Simulation summary

Calculations on Rh3Te3BrCl2 [C2/m] with r2SCAN+rVV10 yield a ρ_calc of 6.48 g cm⁻³, a signed distance to the hull of all other phases (positive above) of 2 meV per atom and an atomisation energy per atom of 3.88 eV/atom. Calculations on RhMgLiCl6 [P2/c] with r2SCAN yield a ρ_calc of 2.88 g cm⁻³, a signed distance to the hull of all other phases (positive above) of 19 meV per atom and an atomisation energy per atom of 3.40 eV/atom. Calculations on La2SrO4 [Pm] with r2SCAN yield a ρ_calc of 5.97 g cm⁻³ and an atomisation energy per atom of 6.43 eV/atom. With r2SCAN+D4, we obtain for YOBr [P4/nmm] a ρ_calc of 4.99 g cm⁻³ and a signed distance to the hull of all other phases (positive above) of -98 meV per atom. Calculations on SnCdNa2Se4 [Pmn21] with r2SCAN+rVV10 yield a ρ_calc of 4.06 g cm⁻³, a signed distance to the hull of all other phases (positive above) of 48 meV per atom and an atomisation energy per atom of 3.08 eV/atom. With r2SCAN+U, we obtain for V2NiCaO5 [C2221] a ρ_calc of 4.98 g cm⁻³. With r2SCAN+U, we obtain for V5Li2F12 [R-3] a ρ_calc of 3.51 g cm⁻³ and a signed distance to the hull of all other phases (positive above) of 103 meV per atom. Calculations on Sr3As4 [Fdd2] with r2SCAN+rVV10 yield a ρ_calc of 4.72 g cm⁻³, a signed distance to the hull of all other phases (positive above) of -24 meV per atom and an atomisation energy per atom of 3.75 eV/atom. Calculations on Cd2VO7P [Cm] with r2SCAN+U yield a ρ_calc of 4.77 g cm⁻³ and a signed distance to the hull of all other phases (positive above) of -9 meV per atom. With r2SCAN+rVV10, we obtain for SnGaBa [P3m1] a ρ_calc of 5.74 g cm⁻³, a signed distance to the hull of all other phases (positive above) of 10 meV per atom, an atomisation energy per atom of 3.59 eV/atom and a N(EF) of 0.43 per eV per atom. With r2SCAN, we obtain for RbCu3O2 [P-3m1] a ρ_calc of 4.39 g cm⁻³, a signed distance to the hull of all other phases (positive above) of 8 meV per atom and an atomisation energy per atom of 3.80 eV/atom. Calculations on shandite-type Pb2Pd3S2 with r2SCAN yield a ρ_calc of 9.09 g cm⁻³, a signed distance to the hull of all other phases (positive above) of 9 meV per atom, an atomisation energy per atom of 3.89 eV/atom and a N(EF) of 0.26 per eV per atom. When Pb2Pd3S2 (laflammeite, monoclinic) is measured, the density is 9.41 g/cm³ (natural mineral, calculated from X-ray cell). Calculations on CdI2-type CoI2 with r2SCAN+rVV10 yield a ρ_calc of 5.67 g cm⁻³ and an atomisation energy per atom of 2.88 eV/atom. When it is measured, the density is 5.584 g/cm³ (alpha, 298 K) and the cohesive energy is 2.52 eV per atom (heats of formation). With r2SCAN+rVV10, we obtain for Ca2Ba2Sb2O [I4/mmm] a ρ_calc of 4.85 g cm⁻³, a signed distance to the hull of all other phases (positive above) of -51 meV per atom and an atomisation energy per atom of 4.39 eV/atom. With PBE, we obtain for Zn2BaAs2 [P-3m1] a ρ_calc of 5.64 g cm⁻³, a signed distance to the hull of all other phases (positive above) of 31 meV per atom and an atomisation energy per atom of 2.67 eV/atom. Calculations on stannite SnHgCu2S4 with PBE yield a ρ_calc of 5.43 g cm⁻³, a signed distance to the hull of all other phases (positive above) of 3 meV per atom, an atomisation energy per atom of 3.13 eV/atom and a N(EF) of 0.012 per eV per atom. In experiments on SnHgCu2S4 (I-42m), the density is 5.56 g/cm³ (tetragonal, directly measured, not X-ray). Calculations on tetragonal TaYBa2O6 with r2SCAN yield a ρ_calc of 7.05 g cm⁻³, a signed distance to the hull of all other phases (positive above) of -85 meV per atom and an atomisation energy per atom of 6.80 eV/atom. Calculations on AlVO4 [P-1] with r2SCAN yield a ρ_calc of 3.33 g cm⁻³, a signed distance to the hull of all other phases (positive above) of -36 meV per atom and an atomisation energy per atom of 6.13 eV/atom. With r2SCAN+rVV10, we obtain for AlInMgTe4 [I-4] a ρ_calc of 4.79 g cm⁻³, a signed distance to the hull of all other phases (positive above) of -2 meV per atom and an atomisation energy per atom of 3.25 eV/atom. With r2SCAN, we obtain for SnCaF6 [R-3] a ρ_calc of 3.28 g cm⁻³, a signed distance to the hull of all other phases (positive above) of -90 meV per atom and an atomisation energy per atom of 4.65 eV/atom. Calculations on BiKP2S6 [P21] with PBE yield a ρ_calc of 3.19 g cm⁻³, a signed distance to the hull of all other phases (positive above) of -23 meV per atom and an atomisation energy per atom of 3.40 eV/atom. Calculations on MnV2O6 [C2/m] with PBE+U yield a ρ_calc of 3.28 g cm⁻³. Calculations on Mo3W3K2Te6 [P-6] (non-spin-polarized) with r2SCAN+rVV10 yield a ρ_calc of 5.76 g cm⁻³ and an atomisation energy per atom of 4.67 eV/atom. With r2SCAN, we obtain for scheelite-type TcNaO4 [I41/a] a ρ_calc of 3.74 g cm⁻³ and an atomisation energy per atom of 4.89 eV/atom.